Calculated properties

| Compound | Case | Functional | Remark | Defect passivation energy with a reservoir of O₂ molecules and a mid-gap Fermi level in GaAs (negative for an exothermic reaction) [eV] | Passivation reaction energy (negative if exothermic) from H2O, releasing H2 (Fermi level at mid-gap of GaAs) [eV] |
|---|---|---|---|---|---|
| regular As–As bond with an extra O near the interface of As-terminated GaAs(001) capped by Al₂O₃ | in the GaAs, 1.0 Å away from interface 1 with Al₂O₃, top (001) face, arsenic termination | DFT-HSE06 | one site in one model; the passivant doesn't stay bonded at the defect; the defect moves or rebonds away from this site; includes a wider rearrangement of the stack; not checked against measurements | -2.12 | 0.49 |